Simulation summary

Compound  Case  Method  Remark  Deviation of the cation interplanar spacing d_1,2 from its bulk value (planes indexed from the surface, averaged over the two film surfaces) [%]  Deviation of the cation interplanar spacing d_2,3 from its bulk value (planes indexed from the surface, averaged over the two film surfaces) [%]
freestanding (110)-oriented film of GeO2 in the α-PbO2 structure (Pbcn, 4 cation layers thick)  top and bottom surfaces each with 3 H2O added per 33 Å², Miller indices of the 4.3 × 5.3 × 4.8 Å cell  r2SCAN+rVV10  not checked against measurements  0.1  -0.1